First-principles data

YIn2AlO6 (space group R3), +1.6% uniaxial strain along [0001] by HSE06@PBE => calculated electronic band gap 3.9 eV
NbSiC2 (space group R3m, no. 160) by PET-OMat-S (machine-learned potential) => bulk modulus K 184 GPa